Simulation summary

Task: estimate the DFT-PBE result for Ag9AuBiIn (space group No. 38) (remark: doubtful: it includes the strain energy of another functional's geometry).
Answer: mixing enthalpy with respect to Cmmm AuAg9In2 and Cmmm AuAg9Bi2 2.806 meV atom⁻¹